r2SCAN on r2SCAN+rVV10 geometries predicts that one H2O molecule in a-SiO₂ after densification (diffusion bottleneck of a single cell, in an Si6O6 ring, centered 2.13 Å from the closest atom of the guest-free glass, closest contact d(H–O) = 1.92 Å) (remark: not checked against measurements; the glass is a bond-switching model) has a barrier to permeation (highest point of the easiest path through the glass, relative to the free gas) of 1.37 eV and a barrier to diffusion (highest point of the easiest path through the glass, relative to the lowest site) of 1.53 eV. r2SCAN+rVV10//rev-vdW-DF2 gives CH2NH2 adsorbed on Si-terminated tetragonal MoSi2(112) (remark: the same calculation in rev-vdW-DF2 missed its lab check) a formation energy (against CH4(g), NH3(g) and H2(g)) of 0.40 eV. a collision-limit estimate on ωB97M-V//PBE0-D3(BJ) gives the gas-phase reaction AgCl(N2) → AgCl + N2 (remark: not checked against measurements) a log10 of an upper bound on the high-pressure rate constant in s⁻¹ (200 °C) of 12.2 and a log10 of an upper bound on the high-pressure rate constant in s⁻¹ (300 °C) of 13.0. rev-vdW-DF2 predicts that CF₃CO* on Rh(211) (remark: this method missed its lab check) has a formation energy (against H2O(g), CH4(g), HF(g) and H2(g)) of 3.46 eV. HSE06 ΔSCF gives a Si atom (bonded to 1 H at 1.48 Å and 3 N at 1.75 to 1.80 Å; 1.0 Å into the amorphous Si3N4 from the interface at the N face (000-1) of GaN) in a stack of Si₃N₄ on polar GaN surfaces (remark: atoms' shifts narrowly missed their lab check; one small model of the interface; the frozen core made Si's shifts 12% too large in test molecules) a core-level Si 2p binding-energy shift (relative to the mean line inside the amorphous Si3N4) of -0.22 eV. transition-state theory on HSE06-D3(BJ)//r2SCAN+rVV10 gives butylphosphonic acid adsorbed on AlN(0001) with 3/4 ML NH₂ and 1/4 ML NH₃ on the top-layer Al atoms (10 Pa gas pressure, 1.00 nm² cell) (remark: not checked against measurements; the polar slab has an unscreened field) a log10 of the equilibrium fractional coverage by the intact molecule, ignoring reactions (250 °C) of -6.1. r2SCAN predicts that a Si vacancy neighboring N replacing C in 4H-SiC (4H polytype, charge -1, Cs symmetry, atom: the defect's N, with 3 Si as neighbours) has an on-site force constant (stiffest axis, with all other atoms held) of 30.2 eV/Å², an on-site force constant (middle axis, with all other atoms held) of 30.0 eV/Å² and an on-site force constant (softest axis, with all other atoms held) of 10.5 eV/Å². harmonic transition-state theory on rev-vdW-DF2 predicts that the reaction MoOI3* → MoOI2* + I* on Si-terminated Mo3Si(110) (remark: this method missed its lab check on barriers) has a log10 of the forward rate constant in s⁻¹ (200 °C) of 10.2, a log10 of the forward rate constant in s⁻¹ (300 °C) of 10.6, a log10 of the forward rate constant in s⁻¹ (400 °C) of 10.9 and a log10 of the backward rate constant in s⁻¹ (300 °C, per site at unit coverages) of 7.9. r2SCAN ΔSCF on r2SCAN+rVV10 geometries gives a Ti atom (in C6H18N3Ti; bonded to 3 N, and to Si of the surface) of the adsorbed product of the step Si-H* + Ti(NMe2)4 → Si-Ti(NMe2)3* + HNMe2 on silicon (100) surface in the 2×1 reconstruction with one hydrogen atom bonded to each dimer atom (at a coverage of 0.85/nm²) (remark: its lab check passed, but had no case like this; its calibration, in a metal, may not carry over; the product may have lower forms; less sure for a transition metal in a compound) a core-level Ti 2p3/2 binding energy (from the vacuum level of the adsorbate-free surface, calibrated to one measured line) of 460.28 eV. optB88-vdW//r2SCAN+rVV10 predicts that the reaction N-H* + Ru(tmm)(CO)3 → N-Ru(CO)3(tmm·H)* (Ru(tmm)(CO)3 = tricarbonyl(trimethylenemethane)ruthenium) at a full inhibitor layer of acetylacetone (enol) (bound by Hacac + NH2* → C5H7O2* + NH3; 3.4 per nm²), less one molecule per cell, on a-Si₃N₄ slab terminated by NH₂ (4.3 nm⁻²) and NH (4.3 nm⁻²) (1.16 nm² surface unit cell) (remark: not checked against measurements; its edge-sharing tetrahedra may be unusually reactive; one patch of a glass that a learned potential made; the slab has a lower form) has a transition-state energy (relative to the separated reactants) of 1.87 eV, an activation barrier (from the adsorbed state) of 2.77 eV and a shift of the transition-state energy by the inhibitor (inhibited less uninhibited surface, each at its best site) of 1.73 eV. ωB97M-V//ωB97X-D3(BJ) predicts that the gas-phase dissociation SiMeF⁻ → SiF + CH3⁻ (remark: not checked against measurements) has a dissociation energy at 0 K of 3.50 eV. r2SCAN+rVV10 gives an α-In2Se3-type monolayer of Ga2S3 (at -4% biaxial strain, relaxed from a polar start, fourfold metal below and sixfold above) (remark: not checked against measurements) a shortest Ga-S distance (Ga with 4 neighbors) of 2.18 Å, a longest Ga-S distance (Ga with 4 neighbors) of 2.28 Å, a shortest Ga-S distance (Ga with 6 neighbors) of 2.32 Å and a longest Ga-S distance (Ga with 6 neighbors) of 2.53 Å.